An Al atom (bonded to 4 N at 1.86 to 1.91 Å; 3.8 Å from the defect's centre; 1.6 Å into the Al0.25Ga0.75N from the interface at the Ga face (0001) of GaN) at interstitial H (charge -1; 2.3 Å into the Al0.25Ga0.75N from the interface at the Ga face (0001) of GaN) in a stack of Al0.25Ga0.75N coherently grown on (0001)-oriented GaN was studied in r2SCAN ΔSCF on HSE06 geometries (remark: atoms' shifts narrowly missed their lab check; one small model of the interface; the alloy is an ordered stand-in; the frozen core made Al's shifts 12% off in test molecules), where its core-level Al 2p binding-energy shift (relative to the mean line inside the Al0.25Ga0.75N without the defect) equals -0.45 eV.

Within r2SCAN+rVV10, tetragonal (P42/nmc) Hf0.5Zr0.5O2 with Ge on 6.25% of the cation sites (clamped to the polar phase's (111) plane at -3% biaxial strain, in its own lowest orientation, one quasi-random Hf15Zr15Ge2O64 cell) (remark: not checked against measurements; the tetragonal cell is distorted, and is tetragonal only on average) is found to have a shortest edge of the pseudocubic cell of 5.041 Å, a middle edge of the pseudocubic cell of 5.048 Å and a longest edge of the pseudocubic cell of 5.253 Å.

Within HSE06 on r2SCAN geometries, an H atom (of a hydroxyl; nearest O at 0.996 and 1.62 Å; its O has In at 2.09 Å (which has 5 O), In at 2.14 Å (6 O), In at 2.52 Å (7 O)) at interstitial H (charge +1; as a hydroxyl; nearest metals Zn at 2.5 Å, In at 2.6 Å, In at 2.6 Å, In at 2.7 Å and Ga at 2.9 Å) in a-InGaZnO4 (low density, 5.53 g/cc) (remark: such values missed their lab check, which had only other elements; a learned potential made the glass) is found to have a quadrupole coupling C_Q of ²H of 0.200 MHz and a field-gradient asymmetry η of 0.03.

Within PBEsol on r2SCAN geometries, a W_Re center in Re (P63/mmc) (remark: not checked against measurements) is found to have a solution energy (against bulk W) of 0.52 eV.

Within ωB97M-V//ωB97X-D3(BJ), the gas-phase ion-pair formation e⁻ + Nb(NtBu)Br2 → Nb(NtBu)Br⁺ + Br⁻ + e⁻ (remark: not checked against measurements) is found to have a thermochemical threshold energy at 0 K of 7.78 eV.

The reaction O-SiCl3* + H2O → O-SiCl2(OH)* + HCl (co-reactant's ligand exchange; following O-H* + SiCl4 → O-SiCl3* + HCl; the grafted Si is bonded to one O of the surface) on α-cristobalite SiO2(101) terminated by 4.9 non-geminal single silanol groups per nm² (in-plane supercell area 1.63 nm²) was studied in transition-state theory on rev-vdW-DF2//r2SCAN+rVV10 (remark: r2SCAN+rVV10 missed its lab check on barriers; a higher saddle may lie on the way), where its log10 of the rate constant of crossing the barrier in s⁻¹ (from the adsorbed state, 300 °C) equals 5.4 and its log10 of the rate constant of crossing the barrier in s⁻¹ (from the adsorbed state, 400 °C) equals 6.2.

The step along [011] on the Al-ended (100) surface of NiAl (Pm-3m) (unreconstructed, one layer high, from the vicinal (3 -1 1) surface with terraces 6.1 Å wide, second lowest-energy edge termination in PBEsol at midway chemical potentials, whose least coordinated atom is Al with 6 neighbours, stoichiometric, for the Al atom with 10 neighbours within 2.98 Å) was studied in DFT (PBEsol), where its outward displacement from the bulk site (normal to the vicinal surface) equals 0.11 Å and its mean change in its bond lengths from the bulk equals 1.2 %.

Within harmonic transition-state theory on optB88-vdW//rev-vdW-DF2, the reaction cyclo[C(CH3)CH2CH2CH2CH2]* → cyclo[C(CH3)CH2CH2CH2CH]* + H* on Ir(211) (remark: the same calculation in rev-vdW-DF2 missed its lab check on barriers) is found to have a log10 of the forward rate constant in s⁻¹ (200 °C) of 12.3, a log10 of the forward rate constant in s⁻¹ (300 °C) of 12.4, a log10 of the forward rate constant in s⁻¹ (400 °C) of 12.5 and a log10 of the backward rate constant in s⁻¹ (300 °C, per site at unit coverages) of 3.7.